DFT results

| compound | space group | theory | remark | net magnetization [μB/atom] |
|---|---|---|---|---|
| Ca₈NbMo₇O₃₂ | P4̄, #81 | r²SCAN+U | the magnetic order is undecided | 0.02 |
| KNa3Ga4Te8 | C2 | r²SCAN+rVV10 | - | 0.00 |